First-principles data

According to MACE-MPA-0 (machine-learned potential), ordered In0.75Al0.25Sb0.25As0.75 (Pm, monoclinic) has an enthalpy of formation of -0.24 eV/atom.